{"compound": "imidazole adsorbed on bare Ru(0001)", "system": "adsorbed as the whole molecule, 0.99 per square nanometre", "method": "rev-vdW-DF2", "d_min(C_ads-Ru_surf) [Å]": 2.17}